Calculated properties

[LAK on r2SCAN geometries] amorphous InGaZnO4 of low density (5.53 g/cm³), Ga atom (bonded to 4 O at 1.83 to 1.90 Å) (the lower in coupling of 2 such), defect-free, quenched sample 5 (remark: such values missed their lab check; a learned potential made the glass): ⁷¹Ga QCC (C_Q) = -15.5 MHz
[r2SCAN+rVV10] hydrogen-terminated (001) surface of InP with 2×2 periodicity, reaction InCl(g) → InCl* (adsorption of a growth species), one H on each dimer, 1.39 nm² cell (remark: its k-points omit Γ, so the gap may be too wide): computed gap of the thin slab with its surface states (before adsorption) = 1.46 eV, computed gap of the thin slab with its surface states (with the molecule adsorbed) = 1.53 eV
[HSE06 hybrid DFT] wz-AlN with Si and compensating vacancies on 6.25% and 2.08% of the cation lattice sites, respectively, cell and ions relaxed to zero stress, single Al44Si3N48 SQS cell (remark: this method missed its lab check): computed band-gap energy (counting any defect levels) = 4.04 eV
[r2SCAN with HSE06 band edges] ordered Hf0.5Zr0.5O2 (space group Cmmm), B_i center, using elemental reference phases for the atomic chemical potentials (remark: a lower state may be missing; not checked against measurements): defect formation energy E^f for a mid-gap Fermi level = -1.46 eV, energetically most favorable charge state, Fermi level halfway between VBM and CBM = 3 e
[binary-encounter-Bethe (BEB) theory on Hartree-Fock orbitals with an ωB97M-V threshold] gaseous CoCp(OH2), name: aqua(cyclopentadienyl)cobalt (remark: not checked against measurements; Hartree-Fock's electronic state may differ from DFT's): 8 eV total electron ionisation (EI) cross-section = 0.468 Å², 10 eV total electron ionisation (EI) cross-section = 1.35 Å², 12 eV total electron ionisation (EI) cross-section = 2.23 Å², 15 eV total electron ionisation (EI) cross-section = 3.79 Å², 20 eV total electron ionisation (EI) cross-section = 6.83 Å², 30 eV total electron ionisation (EI) cross-section = 11.7 Å²
[rev-vdW-DF2//r2SCAN+rVV10] (01-12) GaF3 at the fivefold site, ligand transfer F* + BCl3 → Cl* + BFCl2, which hands Cl to a top Ga atom (originally bonded to 5 F), periodic surface cell, 2.01 nm² in area (remark: not checked against measurements; the ligand ends on another atom): energy of reaction between the separated reactants and the separated products = -0.79 eV, product desorption energy = -0.01 eV
[HSE06 on r2SCAN+rVV10 geometries] freestanding HfO2 membrane with (111) faces and 3 cation layers, derived from the polar oIII polymorph (Pca2_1), polar axis: c, substitution: O → 2 F, substitutions per face per cell: 4, cell area: 45 Å², face labels: by as-cut polarization (remark: not checked against measurements): polymorph energy of the bulk from which the slab was cut, measured from the monoclinic (P21/c) bulk = 72.4 meV per cation
[PBE0-D3(BJ)/SMD//B3LYP-D4] Si–N bond cleavage by aqueous HF2⁻ in the silicon nitride cluster model Si(NH2)2F-NHSiH3, 2 additional explicit water molecules, 1 M etchant, associative mechanism (remark: this method missed its lab check; in ωB97M-V/SMD it lies below a neighboring minimum, so is no barrier from that side): TS4 Gibbs energy ΔG referenced to the separate reactants at 25 °C (transfer of hydrogen) = 12.0 kJ mol⁻¹